First-principles data

formula  symmetry  system  functional  remark  result
transition state of the gas-phase reaction MoH2Cp2 + Si(OH)2(OSiH3)2 → MoH(OSi(OH)(OSiH3)2)Cp2 + H2  -  singlet path; second reactant: a molecular model of a geminal silanol; surface modeled: silica  ωB97X-D3(BJ)  -  Mo-H distance (breaking bond) 2.34 Å; Mo-H Mayer bond order (breaking bond) 0.23; H-O distance (breaking bond) 1.79 Å; H-O Mayer bond order (breaking bond) 0.00; Mo-O distance (forming bond) 2.74 Å; Mo-O Mayer bond order (forming bond) 0.17
clean Pt(111) surface after uptake of 1.2 H atoms/nm²  -  reaction H(g) → H(surface), 0.80 nm² cell  rev-vdW-DF2//r2SCAN+rVV10  r2SCAN+rVV10 missed its lab check; r2SCAN+rVV10's magnetism here may be an artefact  mean reaction energy (from zero up to this coverage) -2.94 eV
Ru(0001)-(2×2) with 0.25 ML of O in hcp sites  -  Cl atom (bonded to Zr, and to Ru of the surface; one of 2 alike) of intact adsorbed ZrCl4, coverage 0.99 per nm²  r2SCAN ΔSCF on r2SCAN+rVV10 geometries  not checked against measurements  core-level Cl 2p3/2 binding-energy shift (relative to Cl bonded to Zr in gaseous ZrCl4, after adding the adsorbate-free surface's work function) -2.31 eV; initial-state part of the Cl 2p3/2 shift (relative to Cl bonded to Zr in gaseous ZrCl4, after adding the adsorbate-free surface's work function) 0.15 eV; final-state (screening) part of the Cl 2p3/2 shift (relative to Cl bonded to Zr in gaseous ZrCl4, after adding the adsorbate-free surface's work function) -2.46 eV
substitutional F at the O site in a-InGaZnO with In:Ga:Zn = 3:2:1  -  at an O site originally bonded to Zn at 2.01 Å, In at 2.04 Å, In at 2.10 Å, Fermi level at the conduction band minimum, against ½F2 and ½O2  hybrid DFT (HSE06)  a learned potential made the glass; not checked against measurements; one site in one model  formation energy (charge +1) -1.56 eV; formation energy (charge -1) -0.16 eV
wurtzite AlN  P63mc  interstitial Ni, charge +2, 2 unpaired electrons, no free-carrier scattering, 1e20 defects/cm³, averaged over directions  r2SCAN + T-matrix and Boltzmann transport  this method missed its lab check on dopants that give free carriers; the defect's scattering is probably a little low; leaves out scattering by the defect's spin or reorientation  lattice thermal conductivity at 300 K (free paths limited by boundaries to 20 nm) 26.8 W/(m K); lattice thermal conductivity at 300 K (free paths limited by boundaries to 100 nm) 53.8 W/(m K); lattice thermal conductivity at 300 K (free paths limited by boundaries to 1000 nm) 92.6 W/(m K)
rutile TiO2(110) fluorinated to 5.2 bridging and 5.2 terminal F atoms nm⁻²  -  surface Ti atom (bonded to F and 5 O; 1.8 Å below the surface's top heavy atom; one of 6 alike)  r2SCAN+rVV10  one of several forms of this termination; the surface is metastable, as it has a lower form  bond length Ti-F 1.76 Å; shortest bond length Ti-O 1.93 Å; longest bond length Ti-O 2.08 Å
a single Ru adatom on two layers of pseudomorphic Cu on Rh(111)  -  -  DFT (PBEsol)  not checked against measurements; the added element's arrangement is assumed  barrier for exchange with a surface atom 0.232 eV
gaseous tris(cyclopentadienyl)yttrium (YCp3)  -  Y atom (bonded to 15 C), isolated molecule  r2SCAN+rVV10  -  shortest bond length Y-C 2.66 Å; longest bond length Y-C 2.72 Å
reaction MoCp(CO)2(NO)* → Mo(cyclo[CCHCHCHCH])(CO)2(NO)* + H* on Mo(110) precovered with 11.4 H per nm²  -  1.75 nm² cell  rev-vdW-DF2  the barrier may be too high, as the path starts above the reactants' lowest state  C-H distance in the transition state (breaking bond) 1.50 Å; magnitude of the transition state's imaginary frequency (rigid slab) 1064 cm-1; net Bader charge on the adsorbate in the transition state -2.35 e; zero-point correction to the forward barrier -0.18 eV
amorphous In-Ga-Zn oxide (In:Ga:Zn = 2:1:1)  -  O atom (bonded to 2 In and 2 Zn at 1.99 to 2.17 Å), defect-free, quenched sample 5  DFT (r2SCAN)  such values missed their lab check; a learned potential made the glass  quadrupole coupling C_Q of ¹⁷O 2.22 MHz; field-gradient asymmetry η 0.83
the gas-phase ion-pair formation e⁻ + SiF3I → SiF2I⁺ + F⁻ + e⁻  -  -  ωB97M-V//ωB97X-D3(BJ)  not checked against measurements  thermochemical threshold energy at 0 K 11.46 eV
the gas-phase oxidative addition Rh(MeCp) + NH3 → RhH(MeCp)(NH2)  -  -  ωB97X-D3(BJ)  -  activation entropy at 298 K and 1 bar (from separated reactants, singlet path) -155.3 J/(mol K); zero-point contribution to the activation enthalpy (from separated reactants, singlet path) -2.3 kJ/mol
InGaZnO4 quenched into the amorphous state at 3 K ps⁻¹  -  Ga atom (bonded to 4 O; 3.87 Å from the defect) (the higher in shift of 2 such) at an O vacancy holding one H (charge +1; as H on metal; the missing O was bonded to 2 In and 1 Zn; nearest metals Zn at 1.8 Å, In at 2.1 Å, In at 2.1 Å, Ga at 3.3 Å and Zn at 3.5 Å)  DFT (r2SCAN)  not checked against measurements; a learned potential made the glass; without the cell's charged background, about 0.2 eV higher per unit of positive charge; with the core hole its sign may differ  initial-state Ga 1s binding-energy shift (relative to its element's mean in the defect-free film) 0.38 eV; initial-state Ga 1s binding-energy shift (relative to the same atom without the defect) 0.15 eV
amorphous SiO2 with 4.1 F per nm²  -  surface F atom (bonded to Si; 0.2 Å below the surface's top heavy atom; one of 6 alike)  PBEsol ΔSCF on r2SCAN+rVV10 geometries  its lab check passed, but had no case like this; one small patch, and a learned potential made the glass; the surface is metastable, as it has a lower form  core-level F 1s binding energy (from the vacuum level, calibrated to one measured line) 693.14 eV
interstitial oxygen in amorphous indium zinc oxide (In:Zn = 1:2)  -  at a site where it rests at charge 0 as a peroxide ion, with O bonded to In at 2.18 Å, In at 2.23 Å, In at 2.32 Å, and O bonded to Zn at 2.02 Å, Zn at 2.05 Å, Zn at 2.27 Å  HISS  a learned potential made the glass; not checked against measurements, and a related check on crystals missed; a single hole may be bound too weakly; one site in one model; includes a lasting rearrangement of the glass; a lower form of another sort isn't counted  effective correlation energy U -1.45 eV
an adlayer of atomic H on Mo/N-terminated β-Mo2N(001)  -  1.08 nm² cell  r2SCAN+rVV10//rev-vdW-DF2  not checked against measurements; at best metastable in rev-vdW-DF2  mean formation energy per adsorbate (16.7 per nm², against H2(g)) -0.24 eV; mean formation energy per adsorbate (20.4 per nm², against H2(g)) -0.17 eV; mean formation energy per adsorbate (22.2 per nm², against H2(g)) -0.12 eV; mean formation energy per adsorbate (23.1 per nm², against H2(g)) -0.09 eV
unsaturated bond on a Si atom bonded to three other Si atoms, close to the interface of HfSiO4 on Si(001)  -  0.6 Å into the Si from interface 1, the upper (001) face of Si against HfSiO4, total charge 0, reaction: Si• + HF → Si-F + H  r2SCAN + transition-state theory with a kT/h prefactor  one path at one site in one model; the released atom ends up bonded, not free; more than one step, with one saddle converged; not checked against measurements  log10 of the zero-point-corrected forward rate per second (at 125 °C) -0.5; log10 of the zero-point-corrected forward rate per second (at 400 °C) 5.2; log10 of the zero-point-corrected reverse rate per second (at 125 °C) 6.5; log10 of the zero-point-corrected reverse rate per second (at 400 °C) 9.3
4H-SiC  P63mc  O on C's site next to S on C's site, 4H polytype, charge +1, C1 symmetry  RPBE at r2SCAN's lattice  may depend on the cell's size and k-points  mean distance from O to 2 Si neighbours (for the defect's O) 1.797 Å
TiAlN2 (titanium aluminum nitride)  I4_1/amd  Li atom occupying an Al lattice site, an ordered alloy  DFT (r2SCAN)  -  Bader charge of Li 0.88 e; magnetic moment of Li 0.0 μB; relaxation volume -0.3 Å³; shortest Li-N distance 2.08 Å
Mg-Si co-doped wurtzite AlN with 8.33% Mg and 8.33% Si on the cation sites  -  (0001) film at +3% biaxial strain, one quasi-random Al40Mg4Si4N48 cell, single domain  r2SCAN+rVV10  not checked against measurements  piezoelectric constant e33 2.15 C/m²; piezoelectric constant e31 -0.43 C/m²; piezoelectric constant e15 -0.11 C/m²; piezoelectric constant e31,f of a clamped film -1.25 C/m²
the aqueous equilibrium [Ca(H2O)9]²⁺ + F⁻ ⇌ [CaF(H2O)7]⁺ + 2 H2O  -  -  LC-ωPBE-D3(BJ)/SMD//B3LYP-D4 with no outer waters  the same calculation in ωB97M-V/SMD missed its lab check; the method's mean absolute error on like measurements is 8.8 log units  log10 of the binding constant at 25 °C 15.1
the reaction AlI2* → AlI* + I* on Al/Co-terminated CoAl(110)  -  -  rev-vdW-DF2  this method missed its lab check; a bond is so stretched that an adsorbate may be little more than its pieces  activation barrier from the adsorbed reactant 0.19 eV
gas-phase dissociative electron attachment e⁻ + Nb(NtBu)(NEt2)3 → Nb(NEt2)3⁻ + NtBu  -  -  B2GP-PLYP-D3(BJ)//ωB97X-D3(BJ)  not checked against measurements; the double hybrid and the other functionals disagree  thermochemical threshold energy at 0 K 6.00 eV
conversion of adsorbed CHCHCCHC and adsorbed oxygen into adsorbed CCHCCHC and adsorbed OH on Ni(111)  -  -  harmonic transition-state theory on r2SCAN+rVV10//rev-vdW-DF2  the same calculation in rev-vdW-DF2 missed its lab check on barriers  log10 of the forward rate constant in s⁻¹ (200 °C, per site at unit coverages) -1.4; log10 of the forward rate constant in s⁻¹ (300 °C, per site at unit coverages) 1.2; log10 of the forward rate constant in s⁻¹ (400 °C, per site at unit coverages) 3.0; log10 of the backward rate constant in s⁻¹ (300 °C, per site at unit coverages) 2.9
bare monoclinic WO3(001)  -  ordered monolayer of the phosphonic acid C18H39O3P (R-PO(OH)2 → RPO3H* + H*, R = octadecyl, H* on a surface anion), 1.84 molecules per nm², 1 per cell  r2SCAN+rVV10 on rev-vdW-DF2 geometries  this kind of calculation missed its lab check; such changes were mostly too negative; protons moved, so the layer isn't quite the equation's product  change in work function on coating (the step in the vacuum level, with no band bending) -1.13 eV
gas-phase dissociative ionization e⁻ + AsH2(NHMe) → AsH2 + NHMe⁺ (rearranged) + 2 e⁻  -  -  r2SCAN-D4//ωB97X-D3(BJ)  not checked against measurements  thermochemical threshold energy at 0 K 8.47 eV
adsorbate-free GaN(11-20)  -  reaction In (adatom) + Ga (top layer) → In (top layer) + Ga (adatom) (an adatom's exchange into the top layer), 1.14 nm² cell  rev-vdW-DF2//r2SCAN+rVV10  not checked against measurements  reaction energy 1.21 eV
bare α-MoO3(010)  -  ligand transfer O* + Hacac → O-H* + acac*, which hands acac to a top Mo atom (originally bonded to 6 O), 1.29 nm² cell  transition-state theory on r2SCAN+rVV10  not checked against measurements; the slab may be too thin  log10 of the rate constant of crossing the barrier in s⁻¹ (from the adsorbed state, 150 °C) 1.5; log10 of the rate constant of crossing the barrier in s⁻¹ (from the adsorbed state, 250 °C) 3.6; log10 of the rate constant of crossing the barrier in s⁻¹ (from the adsorbed state, 350 °C) 5.1
gas-phase reaction BH2(NEtMe) → BH + HNEtMe  -  -  CCSD(T)//PBE0-D3(BJ)  not checked against measurements  reaction enthalpy at 298 K 490.4 kJ/mol
aluminum- and niobium-codoped HfO2, space group Pbcn (No. 60), cation-site fractions 12.5% Al and 12.5% Nb  -  stress-free, one quasi-random Hf24Al4Nb4O64 cell  HSE06 on r2SCAN+rVV10 geometries  not checked against measurements  calculated band gap (counting any defect levels) 4.82 eV
aqueous cleavage of the Si-N bond of Si(SiH3)(NH2)2-NHSiH3 (a cluster model of silicon-rich nitride) by acid hydrolysis with H3O⁺  -  3 further explicit waters, etchant at 1 mol/L, associative path  ωB97M-V/C-PCM//B3LYP-D4  this method missed its lab check; the change with temperature is unreliable; probably overstates the barrier, as another protonated group would leave first; ωB97M-V's Si-N barriers are far below those from measured etch rates  log10 of the Eyring rate per bond in s⁻¹ (80 °C, 1 mol/L of etchant) 2.8; log10 of the Eyring rate per bond in s⁻¹ (160 °C, 1 mol/L of etchant) 4.4
O vacancy near the SiO2/Si0.5Ge0.5(001) interface, with Si0.5Ge0.5 strained to Si  -  3.0 Å into the amorphous SiO2 from interface 2, at a site bonded to 2 Si  TASK  one site in one model; shallow levels aren't counted  stable charge across the gap of Si0.5Ge0.5 0.00 e